First-principles data

Q: What does PBEsol give for orthorhombic NbRe (No. 65)?
A: The volume is 16 Å³/atom.

Q: What does r²SCAN give for monoclinic GaLaNi₃Pd (No. 10)?
A: The volume is 15 Å³/atom.

Q: What does r2SCAN+rVV10 give for TbCrTeO6 (P-31c)?
A: The volume is 12 Å³/atom.

Q: What does r²SCAN give for hexagonal AsGeNi₅ (No. 185)?
A: The volume is 12 Å³/atom.